Calculated properties

With Boltzmann equation in r²SCAN+U+rVV10, we obtain for CuSr2O3Cl (P4/nmm) (remark: without scattering by spins) a lattice thermal conductivity in r2SCAN+U with dispersion forces at 300 K in the worst direction of 1.48 W/(m K), a ratio of the lattice thermal conductivity in r2SCAN+U with dispersion forces at 300 K in the best direction to that in the worst of 3.64 and a mean lattice thermal conductivity in r2SCAN+U with dispersion forces at 300 K of 4.09 W/(m K).

With Boltzmann equation in r²SCAN+U+rVV10, we obtain for HfMnCl6 (P-31c) (remark: without scattering by spins) a lattice thermal conductivity in r2SCAN+U with dispersion forces at 300 K in the worst direction of 0.59 W/(m K), a ratio of the lattice thermal conductivity in r2SCAN+U with dispersion forces at 300 K in the best direction to that in the worst of 2.97 and a mean lattice thermal conductivity in r2SCAN+U with dispersion forces at 300 K of 1.37 W/(m K).